1. fluorinated bixbyite In2O3(111), with 3.4 F per nm², reaction In* + F* + H2O(g) → In(OH)* + HF(g) at a top In atom (originally bonded to 3 O and 3 F), 1.78 nm² cell: RPBE//r2SCAN+rVV10 (remark: not checked against measurements) reaction energy of the ligand's uptake 0.21 eV
2. pristine β-Ga2O3(010), reaction GaCl3* + PEt3(g) → GaCl3(PEt3)* at a top Ga atom (originally bonded to 3 O), lateral cell area of 1.37 nm²: rev-vdW-DF2//r2SCAN+rVV10 (remark: not checked against measurements; a state may be metastable; the surface is metastable, as it has a lower form) reaction energy of the ligand's uptake -1.14 eV
3. α-AlF3(01-12), 5c site, reaction Al* + F* + CF3COOH(g) → Al(CF3COO)* + HF(g) at a top Al atom (originally bonded to 5 F), lateral cell area of 1.92 nm²: RPBE//r2SCAN+rVV10 (remark: not checked against measurements) reaction energy of the ligand's uptake -0.36 eV
4. (-111)-oriented HfF4 surface, reaction Hf(CH3)* + F* + Al(CH3)3(g) → Hf(CH3)2* + AlF(CH3)2(g) at a top Hf atom (originally bonded to 6 F), lateral cell area of 1.78 nm²: ωB97M-V//r2SCAN+rVV10 (remark: not checked against measurements) reaction energy of the ligand's uptake 0.28 eV
5. F-terminated m-ZrO2(-111) (18.0 F nm⁻²), reaction Zr* + F* + Htfac(g) → Zr(tfac)* + HF(g) (tfac = trifluoroacetylacetonate) at a top Zr atom (originally bonded to 6 F; already out on the surface, 6.4 Å from its lattice site), rebuilt surface structure, A_cell = 1.33 nm²: HSE06-D3(BJ)//r2SCAN+rVV10 (remark: not checked against measurements; the surface has many rebuilt forms, and lower ones may exist; the surface is metastable, as it has a lower form) reaction energy of the ligand's uptake -1.00 eV
6. clean bixbyite Y2O3(111), reaction Y(CH3COO)2* + CH3COOH(g) → Y(CH3COO)3* + H* (on O) at a top Y atom (originally bonded to 5 O), lateral cell area of 1.94 nm²: RPBE//r2SCAN+rVV10 (remark: not checked against measurements; a state may be metastable) reaction energy of the ligand's uptake -1.54 eV
7. (01-12)-oriented InF3 surface, reaction In(SCH3)2* + F* + CH3SH(g) → In(SCH3)3* + HF(g) at a top In atom (originally bonded to 6 F), lateral cell area of 1.17 nm²: ωB97M-V//r2SCAN+rVV10 (remark: not checked against measurements; a state may be metastable) reaction energy of the ligand's uptake 0.44 eV
8. amorphous-state ZrF4, reaction Zr* + F* + CH3OH(g) → Zr(OCH3)* + HF(g) at a top Zr atom (originally bonded to 6 F), lateral cell area of 1.39 nm²: rev-vdW-DF2//r2SCAN+rVV10 (remark: not checked against measurements; one site of one small amorphous model) reaction energy of the ligand's uptake 0.01 eV
9. Ni(111) with an adatom, reaction Ni(CH3COO)* + CH3COOH(g) → Ni(CH3COO)2* + 0.5 H2(g) at the added Ni atom (originally bonded to 3 Ni), lateral cell area of 1.30 nm²: RPBE//r2SCAN+rVV10 (remark: not checked against measurements) reaction energy of the ligand's uptake 0.20 eV
10. 5-coordinated surface site of GaF3 (01-12), reaction Ga(CO)* + CO(g) → Ga(CO)2* at a top Ga atom (originally bonded to 5 F), lateral cell area of 2.01 nm²: rev-vdW-DF2//r2SCAN+rVV10 (remark: not checked against measurements; a state may be metastable) reaction energy of the ligand's uptake 1.34 eV
11. 5-coordinated surface site of ScF3 (100), reaction Sc(NMe2)2* + F* + Ga(NMe2)3(g) → Sc(NMe2)3* + GaF(NMe2)2(g) at a top Sc atom (originally bonded to 5 F), lateral cell area of 1.62 nm²: HSE06-D3(BJ)//r2SCAN+rVV10 (remark: not checked against measurements; a state may be metastable; includes a rearrangement of the surface) reaction energy of the ligand's uptake 0.99 eV
12. GaN(0001) with 75 % F coverage relative to top-layer Ga, reaction Ga* + F* + H2(g) → GaH* + HF(g) at a top Ga atom (originally bonded to 3 N and 3 F), lateral cell area of 1.40 nm²: rev-vdW-DF2//r2SCAN+rVV10 (remark: not checked against measurements; the polar slab has an unscreened field) reaction energy of the ligand's uptake 0.84 eV
13. YF3(010) with a single extra YF3 formula unit, reaction Y* + F* + Al(CH3)3(g) → Y(CH3)* + AlF(CH3)2(g) at the added Y atom (originally bonded to 6 F), lateral cell area of 1.66 nm²: ωB97M-V//r2SCAN+rVV10 (remark: not checked against measurements) reaction energy of the ligand's uptake 0.61 eV
14. (001)-oriented SnF4 surface, reaction Sn(Me2amd)2* + F* + H(Me2amd)(g) → Sn(Me2amd)3* + HF(g) (Me2amd = N,N'-dimethylacetamidinate) at a top Sn atom (originally bonded to 6 F), lateral cell area of 1.65 nm²: RPBE//r2SCAN+rVV10 (remark: not checked against measurements; a state may be metastable) reaction energy of the ligand's uptake 1.23 eV
15. fluorinated (110) face of rutile-phase SnO2 carrying 9.3 fluorine atoms per square nanometer, reaction Sn(dmae)* + F* + Hdmae(g) → Sn(dmae)2* + HF(g) (dmae = 2-dimethylaminoethoxide) at a top Sn atom (originally bonded to 5 O and 1 F), lateral cell area of 1.29 nm²: HSE06-D3(BJ)//r2SCAN+rVV10 (remark: not checked against measurements; a ligand is more a radical than an anion; a state may be metastable; its electronic state is in doubt; sensitive to the slab's thickness) reaction energy of the ligand's uptake 1.98 eV
16. LaCl3(10-10), reaction La* + Cl* + H2(g) → LaH* + HCl(g) at a top La atom (originally bonded to 8 Cl), 1.96 nm² cell: HSE06-D3(BJ)//r2SCAN+rVV10 (remark: not checked against measurements) reaction energy of the ligand's uptake 2.27 eV
17. (110)-oriented CuCl surface, reaction Cu(PEt3)* + PEt3(g) → Cu(PEt3)2* at a top Cu atom (originally bonded to 3 Cl), lateral cell area of 1.60 nm²: r2SCAN+rVV10 (remark: not checked against measurements; the whole slab distorted, so it may not be the real surface) reaction energy of the ligand's uptake -1.36 eV